We ran an independent-particle absorption spectrum with spin-orbit coupling (r²SCAN, with HSE06's shift) on ZnBeTe2 (#115) (gap: HSE06, wavelength: 589, thickness: 500) and found that its calculated absorption onset relative to the band gap with spin–orbit coupling is 0.66 eV, its refractive index at 589 nm including spin-orbit coupling is 2.89 and its double refraction at a wavelength of 589 nm with spin-orbit effects included is 0.017.

We ran an independent-particle absorption spectrum with spin-orbit coupling (r²SCAN, with HSE06's shift) on Bi2WO6 (#41) (gap: HSE06, wavelength: 589, thickness: 500) and found that its calculated absorption onset relative to the band gap with spin–orbit coupling is 0.51 eV, its refractive index at 589 nm including spin-orbit coupling is 2.47 and its double refraction at a wavelength of 589 nm with spin-orbit effects included is 0.048.

We ran an independent-particle absorption spectrum with spin-orbit coupling (r²SCAN, with HSE06's shift) on KCaSiO3(OH) (#4) (gap: HSE06, wavelength: 589, thickness: 500) and found that its calculated absorption onset relative to the band gap with spin–orbit coupling is 0.88 eV, its refractive index at 589 nm including spin-orbit coupling is 1.63 and its double refraction at a wavelength of 589 nm with spin-orbit effects included is 0.017.

We ran an independent-particle absorption spectrum with spin-orbit coupling (r²SCAN, with HSE06's shift) on Bi12TiO20 (#197) (gap: HSE06, wavelength: 633, thickness: 500) and found that its calculated absorption onset relative to the band gap with spin–orbit coupling is 0.28 eV, its refractive index at 633 nm including spin-orbit coupling is 2.49 and its double refraction at a wavelength of 633 nm with spin-orbit effects included is 0.000.

When Sn3WO6 (#15) (gap: HSE06, wavelength: 405, thickness: 500) is calculated with an independent-particle absorption spectrum with spin-orbit coupling (r²SCAN, with HSE06's shift), the calculated absorption onset relative to the band gap with spin–orbit coupling is 0.09 eV, the refractive index at 405 nm including spin-orbit coupling is 2.99 and the double refraction at a wavelength of 405 nm with spin-orbit effects included is 0.394.